rev-vdW-DF2 predicts that C6H6/Mo(110) (remark: this method missed its lab check on binding energies) has an adsorption Gibbs free energy ΔG_ads(T, p) at T = 200 °C and p = 10 Pa, harmonic approximation of -1.34 eV, an adsorption Gibbs free energy ΔG_ads(T, p) at T = 300 °C and p = 10 Pa, harmonic approximation of -1.09 eV and an adsorption Gibbs free energy ΔG_ads(T, p) at T = 400 °C and p = 10 Pa, harmonic approximation of -0.83 eV.
optB88-vdW//rev-vdW-DF2 predicts that Al(N(CH3)2)I2 on the Al-terminated γ-TiAl(110) surface (remark: the same calculation in rev-vdW-DF2 missed its lab check on binding energies; some starts fell apart, so it may be short-lived) has an adsorption Gibbs free energy ΔG_ads(T, p) at T = 200 °C and p = 10 Pa, harmonic approximation of -1.13 eV, an adsorption Gibbs free energy ΔG_ads(T, p) at T = 300 °C and p = 10 Pa, harmonic approximation of -0.83 eV and an adsorption Gibbs free energy ΔG_ads(T, p) at T = 400 °C and p = 10 Pa, harmonic approximation of -0.53 eV.
r2SCAN+rVV10//rev-vdW-DF2 gives N2 adsorbed on the NiSi (010) facet terminated by nickel and silicon (b axis shortest, c axis longest) (remark: the same calculation in rev-vdW-DF2 missed its lab check on binding energies) an adsorption Gibbs free energy ΔG_ads(T, p) at T = 200 °C and p = 10 Pa, harmonic approximation of 0.67 eV, an adsorption Gibbs free energy ΔG_ads(T, p) at T = 300 °C and p = 10 Pa, harmonic approximation of 0.89 eV and an adsorption Gibbs free energy ΔG_ads(T, p) at T = 400 °C and p = 10 Pa, harmonic approximation of 1.10 eV.
optB88-vdW//rev-vdW-DF2 gives CH3Br adsorbed on the Si-terminated (112) surface of tetragonal MoSi2 (remark: the same calculation in rev-vdW-DF2 missed its lab check on binding energies) an adsorption Gibbs free energy ΔG_ads(T, p) at T = 200 °C and p = 10 Pa, harmonic approximation of 0.59 eV, an adsorption Gibbs free energy ΔG_ads(T, p) at T = 300 °C and p = 10 Pa, harmonic approximation of 0.79 eV and an adsorption Gibbs free energy ΔG_ads(T, p) at T = 400 °C and p = 10 Pa, harmonic approximation of 0.99 eV.
optB88-vdW//rev-vdW-DF2 predicts that AlCpCl2 adsorbed on Al/Sc-terminated Al3Sc(111) (remark: the same calculation in rev-vdW-DF2 missed its lab check on binding energies; some starts fell apart, so it may be short-lived) has an adsorption Gibbs free energy ΔG_ads(T, p) at T = 200 °C and p = 10 Pa, harmonic approximation of -0.76 eV, an adsorption Gibbs free energy ΔG_ads(T, p) at T = 300 °C and p = 10 Pa, harmonic approximation of -0.49 eV and an adsorption Gibbs free energy ΔG_ads(T, p) at T = 400 °C and p = 10 Pa, harmonic approximation of -0.24 eV.
rev-vdW-DF2 predicts that cod adsorbed on Ru(0001) (cod: 1,5-cyclooctadiene) (remark: this method missed its lab check on binding energies) has an adsorption Gibbs free energy ΔG_ads(T, p) at T = 200 °C and p = 10 Pa, harmonic approximation of -1.05 eV, an adsorption Gibbs free energy ΔG_ads(T, p) at T = 300 °C and p = 10 Pa, harmonic approximation of -0.75 eV and an adsorption Gibbs free energy ΔG_ads(T, p) at T = 400 °C and p = 10 Pa, harmonic approximation of -0.44 eV.
RPBE//rev-vdW-DF2 gives CH2CHCHO/Rh(111) (remark: the same calculation in rev-vdW-DF2 missed its lab check on binding energies) an adsorption Gibbs free energy ΔG_ads(T, p) at T = 200 °C and p = 10 Pa, harmonic approximation of 0.66 eV, an adsorption Gibbs free energy ΔG_ads(T, p) at T = 300 °C and p = 10 Pa, harmonic approximation of 0.96 eV and an adsorption Gibbs free energy ΔG_ads(T, p) at T = 400 °C and p = 10 Pa, harmonic approximation of 1.25 eV.
r2SCAN+rVV10//rev-vdW-DF2 predicts that SiCl3N(CH3)2 adsorbed on C49 TiSi2(021) with Si termination (a < c < b setting) (remark: the same calculation in rev-vdW-DF2 missed its lab check on binding energies) has an adsorption Gibbs free energy ΔG_ads(T, p) at T = 200 °C and p = 10 Pa, harmonic approximation of 0.67 eV, an adsorption Gibbs free energy ΔG_ads(T, p) at T = 300 °C and p = 10 Pa, harmonic approximation of 0.94 eV and an adsorption Gibbs free energy ΔG_ads(T, p) at T = 400 °C and p = 10 Pa, harmonic approximation of 1.21 eV.